[transition-state theory on r²SCAN+rVV10] Nb(110) with a terrace F density of 3.3 per nm², etch step *NbOF + *F → NbOF2(g) (the Nb is an adatom, and takes F from the terrace), periodic surface cell, 1.23 nm² in area (remark: not checked against measurements; a higher saddle may lie on the way; its electronic state is in doubt; the products lie above the transition state): log10 of the rate constant of crossing the barrier in s⁻¹ (25 °C) = 2.5, log10 of the rate constant of crossing the barrier in s⁻¹ (250 °C) = 7.1, log10 of the rate constant of crossing the barrier in s⁻¹ (600 °C) = 9.6
[transition-state theory on RPBE//r²SCAN+rVV10] clean Ge(001)-2×1, reaction BH3(g) → BH2* + H* (dissociative adsorption) at neighbouring atoms of two dimers in one row (bare Ge and bare Ge), 2.56 nm² cell (remark: r2SCAN+rVV10 missed its lab check on barriers): log10 of the rate constant of crossing the barrier in s⁻¹ (from the adsorbed state, 300 °C) = 7.7, log10 of the rate constant of crossing the barrier in s⁻¹ (from the adsorbed state, 400 °C) = 8.5, log10 of the rate constant of crossing the barrier in s⁻¹ (from the adsorbed state, 500 °C) = 9.1
[transition-state theory on RPBE//r²SCAN+rVV10] ruthenium (0001) surface with a quarter monolayer of oxygen adsorbed at hcp sites in a (2×2) pattern, reaction MoO2Cl2 → MoO2Cl* + Cl* (dissociative adsorption), slab model with a 1.01 nm² lateral cell (remark: r2SCAN+rVV10 missed its lab check on barriers; a barrierless path may exist; the path was followed in a higher electronic state): log10 of the rate constant of crossing the barrier in s⁻¹ (from the adsorbed state, 100 °C) = 9.5
[transition-state theory on HSE06-D3(BJ)//r²SCAN+rVV10] hydroxylated wurtzite ZnO(0001) surface with a bridging OH density of 5.6 nm⁻², reaction O-H* + MoO2Cl2 → O-MoO2Cl* + HCl (first ligand exchange), slab model with a 1.08 nm² lateral cell (remark: r2SCAN+rVV10 missed its lab check on barriers; a higher saddle may lie on the way; a more strongly bound state lies off this path; other bonds change too; the polar slab has an unscreened field; the products lie above the transition state): log10 of the rate constant of crossing the barrier in s⁻¹ (from the adsorbed state, 100 °C) = -5.9, log10 of the rate constant of crossing the barrier in s⁻¹ (from the adsorbed state, 200 °C) = -1.8, log10 of the rate constant of crossing the barrier in s⁻¹ (from the adsorbed state, 300 °C) = 0.9, log10 of the rate constant of crossing the barrier in s⁻¹ (from the adsorbed state, 400 °C) = 2.8
[transition-state theory on rev-vdW-DF2//r²SCAN+rVV10] H-terminated Si(111) with one H per top-layer Si atom, etch step (*Si)3SiH + HF(g) + H2O(g) → (*Si)3SiF + H2(g) + H2O(g) (HF replacing H, with H2O as the proton's relay), periodic surface cell, 1.15 nm² in area (remark: r2SCAN+rVV10 missed its lab check on barriers): log10 of the rate constant of crossing the barrier in s⁻¹ (from the adsorbed state, 25 °C) = -6.8, log10 of the rate constant of crossing the barrier in s⁻¹ (from the adsorbed state, 250 °C) = 0.5, log10 of the rate constant of crossing the barrier in s⁻¹ (from the adsorbed state, 600 °C) = 4.4
[transition-state theory on rev-vdW-DF2//r²SCAN+rVV10] otherwise clean Si(111)-(2×2) with adatoms, reaction CH3* + H* → CH4(g) (recombinative desorption) at an adatom and the nearest rest atom (Si-CH3 and Ge-H), slab model with a 1.54 nm² lateral cell (remark: r2SCAN+rVV10 missed its lab check on barriers): log10 of the rate constant of crossing the barrier in s⁻¹ (400 °C) = -5.3, log10 of the rate constant of crossing the barrier in s⁻¹ (600 °C) = -0.5, log10 of the rate constant of crossing the barrier in s⁻¹ (800 °C) = 2.6, log10 of the rate constant of crossing the barrier in s⁻¹ (1000 °C) = 4.7
[transition-state theory on rev-vdW-DF2//r²SCAN+rVV10] hydroxylated α-cristobalite SiO2(101) with 4.9 single silanols per nm², reaction O-SiMe2(NMe2)* + H2O → O-SiMe(NMe2)(OH)* + CH4 (co-reactant's ligand exchange; following O-H* + SiMe2(NMe2)2 → O-SiMe2(NMe2)* + HNMe2; the grafted Si is bonded to one O of the surface), slab model with a 1.63 nm² lateral cell (remark: r2SCAN+rVV10 missed its lab check on barriers; a higher saddle may lie on the way): log10 of the rate constant of crossing the barrier in s⁻¹ (from the adsorbed state, 300 °C) = -6.7, log10 of the rate constant of crossing the barrier in s⁻¹ (from the adsorbed state, 400 °C) = -3.8
[transition-state theory on rev-vdW-DF2//r²SCAN+rVV10] OH-covered 4H-SiC(0001) (one OH on each outermost Si), etch step (*C)3Si(OH) + HF(g) + HF(g) → (*C)2SiF(OH) + *CH + HF(g) (HF breaking the Si-C back bond, with a second HF as the proton's relay), simulation box with 0.98 nm² in-plane area (remark: r2SCAN+rVV10 missed its lab check on barriers; on the hexagonally stacked one of this polytype's two terraces): log10 of the rate constant of crossing the barrier in s⁻¹ (from the adsorbed state, 25 °C) = -42.4, log10 of the rate constant of crossing the barrier in s⁻¹ (from the adsorbed state, 250 °C) = -18.9, log10 of the rate constant of crossing the barrier in s⁻¹ (from the adsorbed state, 600 °C) = -6.4
[transition-state theory on rev-vdW-DF2//r²SCAN+rVV10] β-Si3N4(0001) with 6.0 surface NH2 and 6.0 surface NH species per square nanometre, reaction N-H* + Ru(EtCp)(dmpd) → N-Ru(EtCp)* + Hdmpd (first ligand exchange; dmpd = 2,4-dimethylpentadienyl), slab model with a 1.50 nm² lateral cell (remark: r2SCAN+rVV10 missed its lab check on barriers; the products lie above the transition state): log10 of the rate constant of crossing the barrier in s⁻¹ (from the adsorbed state, 100 °C) = -10.0, log10 of the rate constant of crossing the barrier in s⁻¹ (from the adsorbed state, 200 °C) = -5.1, log10 of the rate constant of crossing the barrier in s⁻¹ (from the adsorbed state, 300 °C) = -2.0, log10 of the rate constant of crossing the barrier in s⁻¹ (from the adsorbed state, 400 °C) = 0.2
[transition-state theory on RPBE//r²SCAN+rVV10] otherwise H-covered Si(001)-2×1, reaction Cl* + H* → HCl(g) (recombinative desorption) at neighbouring atoms of two dimers in one row (Si-Cl and Sn-H), 2.36 nm² cell (remark: r2SCAN+rVV10 missed its lab check on barriers; the products lie above the transition state; the saddle may be that of another motion): log10 of the rate constant of crossing the barrier in s⁻¹ (400 °C) = 0.0, log10 of the rate constant of crossing the barrier in s⁻¹ (600 °C) = 3.3, log10 of the rate constant of crossing the barrier in s⁻¹ (800 °C) = 5.4, log10 of the rate constant of crossing the barrier in s⁻¹ (1000 °C) = 6.9
[transition-state theory on rev-vdW-DF2//r²SCAN+rVV10] Si(001)-(2×1):H with one As atom at the nearest non-bonded equivalent top-layer site to the reaction site, reaction H* + H* → H2(g) (recombinative desorption) at the two atoms of one dimer (Si-H and Si-H), As without H, 2.36 nm² supercell (remark: r2SCAN+rVV10 missed its lab check on barriers): log10 of the rate constant of crossing the barrier in s⁻¹ (400 °C) = -4.9, log10 of the rate constant of crossing the barrier in s⁻¹ (600 °C) = -0.7, log10 of the rate constant of crossing the barrier in s⁻¹ (800 °C) = 1.9, log10 of the rate constant of crossing the barrier in s⁻¹ (1000 °C) = 3.8
[transition-state theory on HSE06-D3(BJ)//r²SCAN+rVV10] m-ZrO2(001) surface hydroxylated with 7.5 bridge-bonded OH per nm², reaction O-Hf(NEtMe)3* + H2O → O-Hf(NEtMe)2(OH)* + HNEtMe (co-reactant's ligand exchange; following O-H* + Hf(NEtMe)4 → O-Hf(NEtMe)3* + HNEtMe; the grafted Hf is bonded to two O and one OH of the surface), slab model with a 1.07 nm² lateral cell (remark: r2SCAN+rVV10 missed its lab check on barriers; a higher saddle may lie on the way; the barrier may be largely the molecule's release from another site): log10 of the rate constant of crossing the barrier in s⁻¹ (from the adsorbed state, 300 °C) = 5.8, log10 of the rate constant of crossing the barrier in s⁻¹ (from the adsorbed state, 400 °C) = 6.7
[transition-state theory on r²SCAN+rVV10] W(110) with a terrace F density of 3.5 per nm², etch step *WF3 + *F → WF4(g) (the W is an adatom, and takes F from the terrace), periodic surface cell, 1.13 nm² in area (remark: not checked against measurements; the products lie above the transition state): log10 of the rate constant of crossing the barrier in s⁻¹ (25 °C) = -4.3, log10 of the rate constant of crossing the barrier in s⁻¹ (250 °C) = 3.1, log10 of the rate constant of crossing the barrier in s⁻¹ (600 °C) = 7.0
[transition-state theory on r²SCAN+rVV10] otherwise clean Si(001)-(2×1) with one subsurface P atom directly below the reaction site, reaction H* + H* → H2(g) (recombinative desorption) at neighbouring atoms of two dimers in one row (Si-H and Si-H), slab model with a 2.36 nm² lateral cell (remark: this method missed its lab check on barriers; a bare dimer is flat rather than buckled in some state; its electronic state is in doubt): log10 of the rate constant of crossing the barrier in s⁻¹ (400 °C) = -4.1, log10 of the rate constant of crossing the barrier in s⁻¹ (600 °C) = -0.1, log10 of the rate constant of crossing the barrier in s⁻¹ (800 °C) = 2.5, log10 of the rate constant of crossing the barrier in s⁻¹ (1000 °C) = 4.3
[transition-state theory on RPBE//r²SCAN+rVV10] hydroxylated monoclinic-phase HfO2 (-111), OH site density 2.3 per nm² terminal plus 2.3 per nm² bridging, reaction O-H* + O-HfI3* → (O)2HfI2* + HI (later ligand exchange; following O-H* + HfI4 → O-HfI3* + HI; the grafted Hf is bonded to two O and one OH of the surface), slab model with a 1.31 nm² lateral cell (remark: r2SCAN+rVV10 missed its lab check on barriers; the products lie above the transition state): log10 of the rate constant of crossing the barrier in s⁻¹ (100 °C) = 0.6, log10 of the rate constant of crossing the barrier in s⁻¹ (200 °C) = 3.3, log10 of the rate constant of crossing the barrier in s⁻¹ (300 °C) = 5.0, log10 of the rate constant of crossing the barrier in s⁻¹ (400 °C) = 6.3
[transition-state theory on rev-vdW-DF2//r²SCAN+rVV10] Pt(111) with a terrace O density of 0.9 per nm², etch step *Pt + *O → PtO(g) (the Pt is an adatom, and takes O from the terrace), periodic surface cell, 1.07 nm² in area (remark: not checked against measurements; its electronic state is in doubt; the products lie above the transition state): log10 of the rate constant of crossing the barrier in s⁻¹ (25 °C) = 4.8, log10 of the rate constant of crossing the barrier in s⁻¹ (250 °C) = 8.4, log10 of the rate constant of crossing the barrier in s⁻¹ (600 °C) = 10.3
[transition-state theory on r²SCAN+rVV10] Rh(111) with 9.1 F per nm² on its terrace, etch step *RhF3 + *F → RhF4(g) (the Rh is an adatom, and takes F from the terrace), 0.99 nm² cell (remark: not checked against measurements; r2SCAN+rVV10's magnetism here may be an artefact; the products lie above the transition state): log10 of the rate constant of crossing the barrier in s⁻¹ (25 °C) = 10.9, log10 of the rate constant of crossing the barrier in s⁻¹ (250 °C) = 11.6, log10 of the rate constant of crossing the barrier in s⁻¹ (600 °C) = 12.0
[transition-state theory on rev-vdW-DF2//r²SCAN+rVV10] clean Mo(110), reaction N2H4 → NHNH2* + H* (dissociative adsorption), slab model with a 1.12 nm² lateral cell (remark: r2SCAN+rVV10 missed its lab check on barriers): log10 of the rate constant of crossing the barrier in s⁻¹ (from the adsorbed state, 100 °C) = 7.2, log10 of the rate constant of crossing the barrier in s⁻¹ (from the adsorbed state, 200 °C) = 8.4, log10 of the rate constant of crossing the barrier in s⁻¹ (from the adsorbed state, 300 °C) = 9.1, log10 of the rate constant of crossing the barrier in s⁻¹ (from the adsorbed state, 400 °C) = 9.7
[transition-state theory on r²SCAN+rVV10] otherwise clean Ge(001)-2×1, reaction Cl* + H* → HCl(g) (recombinative desorption) at neighbouring atoms of two dimers in one row (Ge-Cl and Sn-H), 2.56 nm² cell (remark: this method missed its lab check on barriers; the products lie above the transition state): log10 of the rate constant of crossing the barrier in s⁻¹ (300 °C) = 3.6, log10 of the rate constant of crossing the barrier in s⁻¹ (400 °C) = 5.0, log10 of the rate constant of crossing the barrier in s⁻¹ (500 °C) = 6.0
[transition-state theory on r²SCAN+rVV10] Au(111) with a terrace Cl density of 3.4 per nm², etch step *AuCl2 + *Cl → AuCl3(g) (the Au is an adatom, and takes Cl from the terrace), periodic surface cell, 1.16 nm² in area (remark: not checked against measurements; the products lie above the transition state; the saddle may be that of another motion): log10 of the rate constant of crossing the barrier in s⁻¹ (from the start of the path, 25 °C) = -6.6, log10 of the rate constant of crossing the barrier in s⁻¹ (from the start of the path, 250 °C) = 1.4, log10 of the rate constant of crossing the barrier in s⁻¹ (from the start of the path, 600 °C) = 5.6
[transition-state theory on rev-vdW-DF2//r²SCAN+rVV10] otherwise H-covered Si(001)-2×1, with one Sb atom just under the site, reaction Ge2H6(g) → GeH3* + GeH3* (dissociative adsorption) at the two atoms of one dimer (bare Si and bare Si), 2.36 nm² cell (remark: r2SCAN+rVV10 missed its lab check on barriers): log10 of the rate constant of crossing the barrier in s⁻¹ (from the adsorbed state, 800 °C) = 10.2, log10 of the rate constant of crossing the barrier in s⁻¹ (from the adsorbed state, 1000 °C) = 10.6